(10-10) CoPd surface (space group P-3m1), 9.1 Å thick by HSE06 hybrid DFT -> calculated band gap 0.00 eV; vs expt.: bulk Pd0.5Co0.5 (alloy): band gap 0 eV (metallic, no gap)
Mo2SSe2Te (space group C2/m), two-dimensional (2D) nanosheet, 2 ML by HSEsol -> calculated smallest direct gap 1.785 eV
ZnTe (space group F-43m), Ir substituting for Zn, 1 in 16 by DFT (PBEsol) (remark: doubtful: the cell isn't fully relaxed) -> net spin moment of the cell 1.889 μB, largest spin moment on one atom 0.807 μB
(100) BaGa4 surface (space group I4/mmm), 6.8 Å thick by PET-MAD-S 1.6 (machine-learned potential) -> surface energy 0.78 J/m2
Ge5Si3C6 (space group Cm), antimony replacing germanium (Sb_Ge) (site 4 of 5), 1-in-15 replacement by GFN1-xTB (tight binding) -> density of states within about 0.4 eV of the Fermi level 0.147 states/eV per atom
BaCo2N2, (101)-oriented film, thickness: approx. 8 Å, indexing: ordered cell, substitution: Fe for outermost Co by WC -> density of states within about 0.2 eV of the Fermi level 0.573 states/eV per atom, spin polarisation near the Fermi level -12.04 %, largest spin moment on one atom 1.614 μB
hexagonal palladium monotelluride, bismuth replacing palladium (Bi_Pd), Bi doping level: 6.25% by SCAN -> density of states within about 0.4 eV of the Fermi level 0.511 states/eV per atom
Al2BP3, (100)-oriented film, thickness: approx. 7 Å, indexing: ordered cell, substitution: Sb for outermost P by HISS -> calculated smallest direct gap 1.097 eV
Ca3Sn5 (space group Cmcm) by HSE06 hybrid DFT -> calculated band gap 0.00 eV
BaCu2P4 (space group I4/mmm) by DFT (PBEsol) -> calculated band gap 0.00 eV
LiTlCl4 (space group C2/m), two-dimensional (2D) nanosheet, layer number N = 1 by optB86b-vdW -> electron affinity 5.71 eV
HfNbTi3C5 (space group I4mm) by SevenNet-0 (machine-learned potential) -> elastic constant C44 116.1 GPa, Poisson's ratio (Hill average) 0.266, longitudinal speed of sound in a polycrystal 8.104 km/s, transverse speed of sound in a polycrystal 4.574 km/s, elastic Debye temperature 681.3 K
NiN2S2 (space group C2/m), neutral missing nitrogen atom (V_N), cell size N_atoms = 35 by rVV10 (remark: doubtful: the moment doesn't fit the electron count, so bands are partly filled on this k-mesh) -> net spin moment of the cell 0.555 μB, largest spin moment on one atom 0.069 μB
Mn6Al17CdSi2 (space group Cm) by r2SCAN meta-GGA -> lattice constant a 12.88 Å, lattice constant b 7.439 Å, lattice constant c 7.653 Å
Zn2SiO4 (space group I-42d), Pb substituting for Zn, 1 in 8 by HSE06 hybrid DFT -> lattice constant a 7.188 Å, lattice constant c 6.562 Å, mean distance from the doped site to its 4 nearest neighbours 2.350 Å, change in volume per atom 5.282 %
WC-type tantalum mononitride, molybdenum replacing tantalum (Mo_Ta), 1-in-18 replacement by r2SCAN meta-GGA -> substitution energy 1.65 eV